Calculated properties

Compound & Theory & C-Si bond length of the adsorbed species [Å] & Si-Cl bond length of the adsorbed species [Å] \\
\hline
cyclo[C(CH$_{3}$)(SiCl)CHCHCHCH] on the Si-terminated (021) surface of ZrSi$_{2}$ (c < a < b setting) & rev-vdW-DF2 & 1.98 & 2.14 \\